Relaxed structures from a DFT study of these cases:
- interstitial N in Ti5Si3 (P63/mcm)
- interstitial N next to a vacancy of Ti in Ti5Si3 (P63/mcm)
- N on Si's site in Ti5Si3 (P63/mcm)
- N at a vacancy of Si near Si on Ti's site in Ti5Si3 (P63/mcm)

They can include metastable forms and reference structures, such as a clean host or a free molecule. Learned potentials proposed many of the starting structures, and made any amorphous part.

A periodic cell (NSi72Ti119), relaxed in r2SCAN:
192
Lattice="14.8872 0 0 -7.4436 12.8927 0 0 0 15.3462" pbc="T T T"
Ti 11.167 2.148 0.003
Ti 0.01 4.288 0.013
Ti 7.436 4.297 0.008
Ti -0.008 8.596 0.008
Ti 7.453 8.605 0.013
Ti 3.724 10.745 0.003
Si 2.976 0 1.042
Ti 5.659 0 1.166
Si 10.357 0 1.296
Ti 12.996 0 1.263
Ti 0.93 1.562 1.291
Ti 8.379 1.614 1.277
Si 5.987 2.508 1.31
Si 13.434 2.514 1.296
Si 2.277 3.876 1.32
Si 9.704 3.934 1.275
Ti -2.786 4.831 1.281
Ti 4.66 4.814 1.291
Si -0.804 6.446 1.288
Ti 1.869 6.425 1.294
Si 6.64 6.447 1.288
Ti 9.313 6.467 1.294
Ti -2.783 8.078 1.291
Ti 4.657 8.062 1.281
Si -5.167 9.017 1.32
Si 2.261 8.959 1.275
Si -1.456 10.384 1.31
Si 5.99 10.378 1.296
Ti -6.513 11.331 1.291
Ti 0.935 11.278 1.277
Ti 3.745 1.954 2.552
Ti 11.152 2.165 2.557
Ti 0.007 4.287 2.56
Ti 7.433 4.29 2.564
Ti -0.011 8.603 2.564
Ti 7.451 8.605 2.56
Ti 3.709 10.728 2.557
Ti -3.699 10.938 2.552
Ti 9.299 0 3.841
Si 11.928 0 3.794
Ti 6.496 1.533 3.83
Si 8.887 2.522 3.849
Si 1.509 2.552 3.805
Si -2.25 3.911 3.838
Ti 2.796 4.839 3.841
Ti 10.232 4.827 3.833
Si 0.795 6.444 3.844
Ti 5.558 6.411 3.836
Si 8.238 6.448 3.844
Ti -1.886 6.482 3.836
Ti -4.648 8.054 3.841
Ti 2.789 8.066 3.833
Si 5.194 8.982 3.838
Si -5.934 10.34 3.805
Si 1.443 10.371 3.849
Ti -0.948 11.359 3.83
Ti -0.876 1.531 3.872
Si 5.155 3.823 3.852
Si -2.289 9.069 3.852
Ti 6.568 11.361 3.872
Si 1.656 0 4.048
N 0.051 0 5.133
Ti 3.694 1.93 5.113
Ti 11.182 2.139 5.112
Ti 0.015 4.258 5.111
Ti 7.432 4.29 5.111
Ti -0.012 8.602 5.111
Ti 7.458 8.635 5.111
Ti 3.738 10.753 5.112
Ti -3.75 10.962 5.113
Si 5.976 2.506 6.34
Si -1.467 10.386 6.34
Si 10.385 0 6.395
Ti 13.108 0 6.351
Ti 0.89 1.535 6.376
Ti 8.379 1.607 6.401
Si -1.481 2.565 6.427
Si 2.275 3.875 6.365
Si 9.703 3.925 6.381
Ti 4.66 4.815 6.392
Ti -2.798 4.85 6.39
Si -0.799 6.445 6.375
Ti 1.871 6.427 6.384
Si 6.645 6.448 6.375
Ti 9.315 6.465 6.384
Ti 4.645 8.043 6.39
Ti -2.783 8.078 6.392
Si -5.168 9.018 6.365
Si 2.259 8.967 6.381
Si 5.962 10.328 6.427
Ti 0.935 11.286 6.401
Ti -6.554 11.358 6.376
Ti 5.646 0 6.505
Si 2.984 0 6.66
Ti 3.749 2.19 7.683
Ti 11.151 2.153 7.674
Ti 0.018 4.304 7.666
Ti 7.434 4.292 7.665
Ti -0.01 8.6 7.665
Ti 7.462 8.589 7.666
Ti -3.694 10.703 7.683
Ti 3.707 10.74 7.674
Si 4.497 0 8.946
Ti 9.297 0 8.949
Si 11.971 0 8.925
Ti 6.503 1.613 8.947
Si 1.461 2.524 8.937
Si -2.256 3.914 8.937
Ti 2.795 4.834 8.94
Ti 10.24 4.832 8.947
Ti -1.854 6.44 8.946
Si 0.812 6.448 8.944
Si 8.255 6.445 8.944
Ti 5.589 6.453 8.946
Ti -4.648 8.058 8.94
Ti 2.796 8.061 8.947
Si 5.188 8.979 8.937
Si -5.982 10.368 8.937
Ti -0.941 11.28 8.947
Ti 1.85 0 9.021
Ti -0.927 1.608 8.95
Si 8.897 2.527 8.957
Si 5.186 3.934 8.973
Si -2.257 8.959 8.973
Si 1.453 10.366 8.957
Ti 6.517 11.285 8.95
Ti 11.17 2.144 10.228
Ti 3.72 2.155 10.239
Ti 0.005 4.297 10.227
Ti 7.449 4.305 10.23
Ti 0.006 8.587 10.23
Ti 7.448 8.596 10.227
Ti -3.723 10.738 10.239
Ti 3.726 10.748 10.228
Si 2.918 0 11.511
Ti 5.588 0 11.508
Si 10.361 0 11.512
Ti 13.028 0 11.505
Ti 0.936 1.617 11.511
Ti 8.374 1.614 11.512
Si -1.454 2.525 11.51
Si 5.986 2.533 11.509
Si 2.265 3.928 11.511
Si 9.711 3.919 11.507
Ti -2.787 4.829 11.509
Ti 4.654 4.844 11.512
Si -0.803 6.44 11.51
Ti 1.862 6.45 11.511
Ti 9.305 6.443 11.511
Si 6.641 6.452 11.51
Ti -2.789 8.049 11.512
Ti 4.657 8.064 11.509
Si 2.267 8.974 11.507
Si 9.709 8.965 11.511
Si -1.458 10.359 11.509
Si 5.99 10.368 11.51
Ti -6.508 11.276 11.511
Ti 0.931 11.279 11.512
Ti 11.167 2.15 12.788
Ti 3.721 2.155 12.783
Ti 0.005 4.296 12.795
Ti 7.45 4.306 12.79
Ti 0.007 8.587 12.79
Ti 7.448 8.597 12.795
Ti -3.723 10.738 12.783
Ti 3.724 10.743 12.788
Ti 1.855 0 14.002
Si 4.502 0 14.072
Ti 9.297 0 14.075
Si 11.969 0 14.06
Ti -0.929 1.611 14.074
Ti 6.507 1.614 14.067
Si 1.461 2.523 14.078
Si 8.902 2.529 14.069
Si -2.258 3.918 14.073
Si 5.187 3.931 14.053
Ti 2.795 4.831 14.084
Ti 10.239 4.836 14.067
Ti -1.856 6.441 14.072
Si 0.809 6.443 14.081
Si 8.253 6.45 14.081
Ti 5.588 6.452 14.072
Ti -4.649 8.061 14.084
Ti 2.795 8.057 14.067
Si -2.256 8.961 14.053
Si 5.185 8.975 14.073
Si -5.982 10.369 14.078
Si 1.458 10.364 14.069
Ti -0.937 11.279 14.067
Ti 6.514 11.282 14.074
Ti 3.746 2.186 15.34
Ti -3.697 10.707 15.34

A periodic cell (NSi72Ti119, net moment 1 μB), relaxed in r2SCAN:
192
Lattice="14.8872 0 0 -7.4436 12.8927 0 0 0 15.3462" pbc="T T T"
Ti 3.727 2.059 0.008
Ti 11.17 2.149 0
Ti -0.001 4.288 0.008
Ti 7.439 4.299 0.004
Ti -0.005 8.594 0.004
Ti 7.442 8.605 0.008
Ti 3.727 10.744 0
Ti -3.716 10.834 0.008
Ti 5.719 0 1.277
Si 10.351 0 1.297
Ti 12.985 0 1.255
Ti 0.926 1.505 1.334
Ti 8.375 1.627 1.281
Si -1.449 2.514 1.289
Si 5.971 2.526 1.292
Si 2.261 3.836 1.272
Si 9.71 3.947 1.271
Ti -2.782 4.829 1.277
Ti 4.639 4.821 1.285
Si -0.808 6.447 1.282
Ti 1.87 6.403 1.286
Si 6.636 6.446 1.282
Ti 9.314 6.49 1.286
Ti -2.805 8.072 1.285
Ti 4.662 8.064 1.277
Si 2.266 8.946 1.271
Si -5.183 9.057 1.272
Si -1.473 10.367 1.292
Si 5.995 10.379 1.289
Ti 0.932 11.265 1.281
Ti -6.517 11.388 1.334
Ti 3.692 1.977 2.527
Ti 11.159 2.17 2.55
Ti 3.716 10.723 2.55
Ti -3.752 10.916 2.527
Ti 0.001 4.29 2.554
Ti 7.442 4.299 2.559
Ti -0.001 8.594 2.559
Ti 7.445 8.603 2.554
Si 1.481 0 3.818
Si 4.68 0 3.819
Ti 9.274 0 3.834
Si 11.903 0 3.786
Ti 6.567 1.626 3.838
Si 1.471 2.55 3.819
Si -2.255 3.917 3.834
Si 5.154 3.864 3.821
Ti 2.782 4.818 3.828
Ti 10.241 4.85 3.83
Si 0.795 6.437 3.838
Ti 5.562 6.426 3.832
Ti -1.882 6.467 3.832
Si 8.239 6.455 3.838
Ti 2.797 8.043 3.83
Ti -4.661 8.075 3.828
Si -2.29 9.029 3.821
Si 5.189 8.975 3.834
Si -5.972 10.343 3.819
Ti -0.877 11.266 3.838
Ti 13.962 1.553 3.869
Si 8.925 2.543 3.853
Si 1.481 10.35 3.853
Ti 6.518 11.34 3.869
N 0.005 0 5.079
Ti 3.686 2.036 5.111
Ti 11.194 2.14 5.113
Ti 0.001 4.264 5.11
Ti 7.436 4.303 5.106
Ti -0.008 8.59 5.106
Ti 7.444 8.628 5.11
Ti 3.751 10.752 5.113
Ti -3.758 10.857 5.111
Ti 13.102 0 6.339
Ti 0.9 1.52 6.324
Ti -6.544 11.373 6.324
Ti 5.596 0 6.36
Si 10.384 0 6.39
Ti 8.382 1.613 6.396
Si 5.982 2.523 6.362
Si -1.477 2.562 6.433
Si 2.256 3.892 6.382
Si 9.705 3.924 6.373
Ti -2.799 4.849 6.393
Ti 4.647 4.824 6.385
Si -0.805 6.446 6.379
Ti 1.862 6.433 6.385
Si 6.638 6.447 6.379
Ti 9.305 6.46 6.385
Ti 4.645 8.044 6.393
Ti -2.797 8.069 6.385
Si -5.188 9.001 6.382
Si 2.261 8.969 6.373
Si 5.966 10.331 6.433
Si -1.461 10.37 6.362
Ti 0.939 11.28 6.396
Si 2.986 0 6.62
Ti 3.743 2.193 7.678
Ti 11.151 2.153 7.673
Ti 0.009 4.307 7.67
Ti 7.437 4.293 7.666
Ti -0.007 8.6 7.666
Ti 7.453 8.586 7.67
Ti -3.7 10.699 7.678
Ti 3.708 10.74 7.673
Si 4.505 0 8.897
Si 11.974 0 8.923
Ti -0.927 1.608 8.949
Ti 6.507 1.609 8.946
Si 1.46 2.525 8.93
Si -2.259 3.915 8.942
Ti 2.794 4.836 8.947
Ti 10.236 4.83 8.945
Ti -1.857 6.442 8.949
Si 0.809 6.449 8.947
Si 8.253 6.443 8.947
Ti 5.587 6.45 8.949
Ti -4.649 8.057 8.947
Ti 2.793 8.063 8.945
Si 5.185 8.978 8.942
Si -5.984 10.368 8.93
Ti -0.937 11.284 8.946
Ti 6.517 11.284 8.949
Ti 1.852 0 9.015
Ti 9.305 0 8.952
Si 8.896 2.525 8.957
Si 5.184 3.929 8.974
Si -2.26 8.964 8.974
Si 1.453 10.368 8.957
Ti 3.719 2.143 10.236
Ti 11.167 2.144 10.227
Ti 0.004 4.297 10.228
Ti 7.446 4.302 10.232
Ti 0.002 8.59 10.232
Ti 7.448 8.595 10.228
Ti -3.724 10.749 10.236
Ti 3.723 10.749 10.227
Si 2.915 0 11.517
Ti 5.578 0 11.497
Si 10.361 0 11.516
Ti 13.028 0 11.502
Ti 0.934 1.616 11.52
Ti 8.374 1.613 11.512
Si -1.455 2.524 11.502
Si 5.983 2.526 11.505
Si 2.267 3.922 11.506
Si 9.706 3.92 11.51
Ti -2.79 4.832 11.507
Ti 4.655 4.835 11.526
Si -0.804 6.441 11.519
Ti 1.861 6.447 11.509
Ti 9.305 6.446 11.509
Si 6.64 6.452 11.519
Ti -2.788 8.058 11.526
Ti 4.653 8.061 11.507
Si -5.177 8.971 11.506
Si 2.263 8.973 11.51
Si -1.461 10.367 11.505
Si 5.988 10.369 11.502
Ti -6.509 11.276 11.52
Ti 0.931 11.279 11.512
Ti 3.714 2.151 12.802
Ti 11.169 2.153 12.786
Ti 0.008 4.284 12.795
Ti 7.439 4.299 12.794
Ti -0.005 8.593 12.794
Ti 7.451 8.609 12.795
Ti -3.73 10.742 12.802
Ti 3.726 10.739 12.786
Ti 1.867 0 14.02
Si 4.561 0 14.04
Ti 9.294 0 14.074
Si 11.966 0 14.052
Ti 6.533 1.616 14.059
Ti 13.952 1.606 14.062
Si 1.457 2.503 14.122
Si 8.909 2.534 14.066
Si -2.261 3.924 14.067
Si 5.17 3.906 14.093
Ti 2.781 4.813 14.077
Ti 10.236 4.842 14.064
Si 0.802 6.44 14.071
Ti 5.576 6.439 14.075
Ti -1.867 6.453 14.075
Si 8.246 6.453 14.071
Ti -4.663 8.079 14.077
Ti 2.793 8.051 14.064
Si -2.273 8.986 14.093
Si 5.182 8.969 14.067
Si -5.987 10.389 14.122
Si 1.466 10.359 14.066
Ti -0.91 11.277 14.059
Ti 6.508 11.286 14.062

A periodic cell (NSi72Ti119), relaxed in r2SCAN:
192
Lattice="14.8872 0 0 -7.4436 12.8927 0 0 0 15.3462" pbc="T T T"
Ti 0.007 4.305 0.001
Ti 7.441 4.3 0.004
Ti -0.003 8.592 0.004
Ti 7.45 8.588 0.001
Si 2.964 0 1.133
Si 13.394 2.574 1.241
Si 5.95 10.319 1.241
Ti 5.598 0 1.3
Si 10.359 0 1.268
Ti 13.049 0 1.278
Ti 8.376 1.617 1.272
Si 5.987 2.527 1.295
Si 2.255 3.887 1.278
Si 9.704 3.926 1.295
Ti 4.648 4.833 1.28
Ti -2.802 4.851 1.279
Si -0.801 6.439 1.297
Ti 1.862 6.43 1.283
Si 6.642 6.454 1.297
Ti 9.306 6.463 1.283
Ti 4.642 8.042 1.279
Ti -2.796 8.06 1.28
Si -5.189 9.006 1.278
Si 2.261 8.966 1.295
Si -1.457 10.365 1.295
Ti 0.932 11.276 1.272
Ti 0.859 1.476 1.363
Ti -6.585 11.417 1.363
N 14.747 0 2.443
Ti 3.711 2.086 2.544
Ti -3.733 10.807 2.544
Ti 11.178 2.133 2.551
Ti 0.015 4.251 2.563
Ti 7.441 4.305 2.562
Ti -0.003 8.588 2.562
Ti 7.459 8.642 2.563
Ti 3.735 10.76 2.551
Si 4.613 0 3.833
Ti 9.275 0 3.829
Ti 14.004 1.49 3.763
Ti 6.539 1.62 3.838
Si 8.914 2.538 3.823
Si -2.244 3.89 3.832
Si 5.169 3.897 3.838
Ti 2.789 4.827 3.836
Ti 10.246 4.844 3.839
Ti -1.87 6.446 3.839
Si 0.801 6.434 3.829
Ti 5.574 6.447 3.839
Si 8.244 6.458 3.829
Ti 2.802 8.049 3.839
Ti -4.655 8.065 3.836
Si -2.274 8.996 3.838
Si 5.2 9.003 3.832
Si 1.47 10.355 3.823
Ti -0.905 11.273 3.838
Ti 6.561 11.403 3.763
Si 11.897 0 3.878
Si 1.499 2.496 3.865
Si -5.945 10.397 3.865
Ti 3.718 2.081 5.135
Ti 11.158 2.165 5.118
Ti 0.011 4.281 5.115
Ti 7.447 4.305 5.113
Ti 0.003 8.587 5.113
Ti 7.454 8.612 5.115
Ti 3.715 10.728 5.118
Ti -3.726 10.812 5.135
Ti 5.591 0 6.377
Si 10.368 0 6.371
Ti 13.03 0 6.402
Ti 0.921 1.587 6.438
Ti 8.38 1.616 6.39
Si 5.989 2.526 6.385
Si 13.429 2.519 6.375
Si 2.267 3.904 6.388
Si 9.708 3.929 6.398
Ti -2.787 4.83 6.394
Ti 4.653 4.837 6.398
Si -0.803 6.438 6.39
Ti 1.863 6.434 6.387
Si 6.64 6.454 6.39
Ti 9.306 6.458 6.387
Ti -2.791 8.055 6.398
Ti 4.657 8.063 6.394
Si -5.176 8.988 6.388
Si 2.264 8.963 6.398
Si -1.455 10.367 6.385
Si 5.985 10.374 6.375
Ti -6.523 11.305 6.438
Ti 0.936 11.277 6.39
Si 2.936 0 6.532
Ti 11.168 2.148 7.67
Ti 3.736 2.177 7.689
Ti 0.003 4.286 7.669
Ti 7.44 4.3 7.67
Ti -0.004 8.593 7.67
Ti 7.446 8.606 7.669
Ti -3.708 10.716 7.689
Ti 3.724 10.745 7.67
Si 4.513 0 8.923
Ti 9.306 0 8.944
Si 8.902 2.527 8.947
Si -2.261 3.918 8.948
Si 0.806 6.442 8.946
Si 8.25 6.451 8.946
Si 5.182 8.975 8.948
Si 1.458 10.365 8.947
Ti 1.86 0 9.014
Si 11.972 0 8.95
Ti -0.93 1.611 8.955
Ti 6.512 1.61 8.957
Si 1.461 2.525 8.961
Si 5.185 3.927 8.967
Ti 2.796 4.837 8.954
Ti 10.236 4.836 8.953
Ti -1.857 6.443 8.95
Ti 5.587 6.45 8.95
Ti -4.648 8.056 8.954
Ti 2.792 8.057 8.953
Si -2.258 8.966 8.967
Si -5.983 10.367 8.961
Ti -0.932 11.283 8.957
Ti 6.513 11.281 8.955
Ti 3.725 2.145 10.24
Ti 11.165 2.149 10.229
Ti 0.002 4.297 10.232
Ti 7.448 4.302 10.23
Ti 0.004 8.59 10.23
Ti 7.445 8.596 10.232
Ti -3.718 10.748 10.24
Ti 3.722 10.744 10.229
Si 2.916 0 11.519
Ti 5.587 0 11.512
Si 10.359 0 11.505
Ti 13.022 0 11.508
Ti 0.932 1.615 11.514
Ti 8.373 1.614 11.504
Si -1.458 2.525 11.51
Si 5.986 2.53 11.512
Si 2.265 3.922 11.512
Si 9.708 3.921 11.509
Ti -2.79 4.833 11.509
Ti 4.655 4.841 11.511
Si -0.803 6.441 11.513
Ti 1.861 6.446 11.508
Ti 9.305 6.446 11.508
Si 6.641 6.452 11.513
Ti -2.789 8.052 11.511
Ti 4.653 8.06 11.509
Si -5.178 8.971 11.512
Si 2.264 8.971 11.509
Si -1.458 10.363 11.512
Si 5.986 10.368 11.51
Ti -6.512 11.278 11.514
Ti 0.93 11.279 11.504
Ti 3.718 2.148 12.79
Ti 11.163 2.148 12.784
Ti 0.003 4.291 12.792
Ti 7.446 4.304 12.789
Ti 0.003 8.589 12.789
Ti 7.447 8.602 12.792
Ti -3.725 10.744 12.79
Ti 3.72 10.744 12.784
Ti 1.855 0 14.017
Si 4.508 0 14.101
Ti 9.292 0 14.059
Si 11.959 0 14.07
Ti 6.506 1.61 14.066
Ti 13.951 1.604 14.058
Si 1.455 2.521 14.098
Si 8.893 2.527 14.056
Si 5.185 3.93 14.054
Si 12.626 3.913 14.077
Ti 2.794 4.834 14.07
Ti 10.234 4.833 14.071
Ti -1.857 6.441 14.074
Si 0.809 6.444 14.067
Si 8.252 6.448 14.067
Ti 5.587 6.452 14.074
Ti -4.65 8.059 14.07
Ti 2.791 8.06 14.071
Si -2.258 8.962 14.054
Si 5.182 8.979 14.077
Si -5.989 10.372 14.098
Si 1.449 10.366 14.056
Ti -0.938 11.283 14.066
Ti 6.507 11.288 14.058
Ti 3.745 2.181 15.334
Ti 11.14 2.153 15.335
Ti -3.699 10.711 15.334
Ti 3.697 10.74 15.335

A periodic cell (NSi71Ti120), relaxed in r2SCAN:
192
Lattice="14.8872 0 0 -7.4436 12.8927 0 0 0 15.3462" pbc="T T T"
Ti 11.161 2.15 0.001
Ti 3.726 2.152 0.028
Ti 0.009 4.295 0.007
Ti 7.437 4.289 0.005
Ti -0.007 8.604 0.005
Ti 7.452 8.598 0.007
Ti -3.718 10.741 0.028
Ti 3.718 10.743 0.001
Si 2.865 0 1.231
Si 10.358 0 1.28
Ti 13.028 0 1.284
Ti 0.91 1.619 1.281
Ti 8.375 1.611 1.275
Si 5.99 2.517 1.304
Si 13.419 2.531 1.278
Si 2.273 3.897 1.321
Si 9.704 3.925 1.276
Ti -2.794 4.839 1.281
Ti 4.656 4.822 1.285
Si -0.804 6.448 1.279
Ti 1.866 6.436 1.284
Si 6.64 6.445 1.279
Ti 9.31 6.457 1.284
Ti -2.787 8.071 1.285
Ti 4.65 8.054 1.281
Si -5.17 8.996 1.321
Si 2.26 8.968 1.276
Si -1.454 10.376 1.304
Si 5.975 10.361 1.278
Ti 0.932 11.282 1.275
Ti 8.354 11.274 1.281
Ti 5.541 0 1.38
Ti 3.743 2.023 2.585
Ti 11.157 2.153 2.559
Ti -0.003 4.297 2.56
Ti 7.443 4.301 2.559
Ti -0.001 8.591 2.559
Ti 7.441 8.596 2.56
Ti 3.714 10.74 2.559
Ti -3.701 10.869 2.585
Ti 1.744 0 3.837
N 5.164 0 3.837
Ti 9.3 0 3.837
Si 11.966 0 3.837
Ti 6.456 1.54 3.837
Ti -0.932 1.622 3.837
Si 1.475 2.528 3.837
Si 8.881 2.519 3.837
Si -2.271 3.932 3.837
Si 5.18 3.872 3.837
Ti 2.798 4.825 3.837
Ti 10.223 4.828 3.837
Si 0.803 6.443 3.837
Ti 5.572 6.424 3.837
Si 8.247 6.45 3.837
Ti -1.871 6.469 3.837
Ti -4.646 8.067 3.837
Ti 2.78 8.065 3.837
Si -2.264 9.021 3.837
Si 5.173 8.96 3.837
Si -5.969 10.365 3.837
Si 1.437 10.374 3.837
Ti 6.511 11.271 3.837
Ti -0.988 11.353 3.837
Ti 3.743 2.023 5.088
Ti 11.157 2.153 5.114
Ti -0.003 4.297 5.113
Ti 7.443 4.301 5.114
Ti -0.001 8.591 5.114
Ti 7.441 8.596 5.113
Ti 3.714 10.74 5.114
Ti -3.701 10.869 5.088
Ti 5.541 0 6.293
Si 2.865 0 6.442
Si 10.358 0 6.393
Ti 13.028 0 6.389
Ti 0.91 1.619 6.392
Ti 8.375 1.611 6.399
Si 5.99 2.517 6.369
Si 13.419 2.531 6.395
Si 2.273 3.897 6.352
Si 9.704 3.925 6.397
Ti -2.794 4.839 6.392
Ti 4.656 4.822 6.388
Si -0.804 6.448 6.394
Ti 1.866 6.436 6.389
Si 6.64 6.445 6.394
Ti 9.31 6.457 6.389
Ti -2.787 8.071 6.388
Ti 4.65 8.054 6.392
Si -5.17 8.996 6.352
Si 2.26 8.968 6.397
Si -1.454 10.376 6.369
Si 5.975 10.361 6.395
Ti 0.932 11.282 6.399
Ti 8.354 11.274 6.392
Ti 3.726 2.152 7.645
Ti -3.718 10.741 7.645
Ti 11.161 2.15 7.672
Ti 0.009 4.295 7.666
Ti 7.437 4.289 7.668
Ti -0.007 8.604 7.668
Ti 7.452 8.598 7.666
Ti 3.718 10.743 7.672
Si 4.526 0 8.917
Si 11.972 0 8.95
Ti -0.931 1.614 8.949
Ti 6.514 1.607 8.945
Si -2.261 3.923 8.947
Ti 2.79 4.828 8.938
Si 0.805 6.447 8.945
Ti 5.583 6.442 8.949
Si 8.249 6.446 8.945
Ti -1.86 6.451 8.949
Ti -4.654 8.064 8.938
Si 5.183 8.97 8.947
Ti -0.93 11.286 8.945
Ti 6.512 11.279 8.949
Ti 1.867 0 8.955
Ti 9.309 0 8.955
Si 1.461 2.523 8.95
Si 8.901 2.525 8.955
Si 5.178 3.914 8.951
Ti 10.234 4.834 8.952
Ti 2.791 8.059 8.952
Si -2.266 8.978 8.951
Si -5.982 10.369 8.95
Si 1.458 10.368 8.955
Ti 3.725 2.141 10.224
Ti 11.167 2.151 10.23
Ti 0.003 4.298 10.228
Ti 7.442 4.297 10.229
Ti -0.001 8.595 10.229
Ti 7.447 8.595 10.228
Ti 3.724 10.742 10.23
Ti -3.719 10.752 10.224
Si 2.915 0 11.51
Ti 5.581 0 11.51
Si 10.362 0 11.51
Ti 13.027 0 11.51
Ti 0.931 1.612 11.51
Ti 8.376 1.612 11.51
Si -1.456 2.527 11.51
Si 5.985 2.523 11.51
Si 2.267 3.915 11.51
Si 9.707 3.922 11.51
Ti -2.79 4.833 11.51
Ti 4.654 4.83 11.51
Si -0.805 6.446 11.51
Ti 1.861 6.443 11.51
Si 6.639 6.447 11.51
Ti 9.304 6.449 11.51
Ti -2.789 8.063 11.51
Ti 4.654 8.06 11.51
Si -5.176 8.978 11.51
Si 2.263 8.971 11.51
Si -1.459 10.37 11.51
Si 5.988 10.366 11.51
Ti -6.512 11.281 11.51
Ti 0.932 11.28 11.51
Ti 3.725 2.141 12.796
Ti 11.167 2.151 12.789
Ti 0.003 4.298 12.791
Ti 7.442 4.297 12.791
Ti -0.001 8.595 12.791
Ti 7.447 8.595 12.791
Ti 3.724 10.742 12.789
Ti -3.719 10.752 12.796
Ti 1.867 0 14.064
Si 4.526 0 14.102
Ti 9.309 0 14.064
Si 11.972 0 14.07
Ti -0.931 1.614 14.07
Ti 6.514 1.607 14.074
Si 1.461 2.523 14.069
Si 8.901 2.525 14.064
Si -2.261 3.923 14.072
Si 5.178 3.914 14.069
Ti 2.79 4.828 14.082
Ti 10.234 4.834 14.067
Si 0.805 6.447 14.075
Ti 5.583 6.442 14.07
Si 8.249 6.446 14.075
Ti -1.86 6.451 14.07
Ti -4.654 8.064 14.082
Ti 2.791 8.059 14.067
Si -2.266 8.978 14.069
Si 5.183 8.97 14.072
Si -5.982 10.369 14.069
Si 1.458 10.368 14.064
Ti -0.93 11.286 14.074
Ti 6.512 11.279 14.07
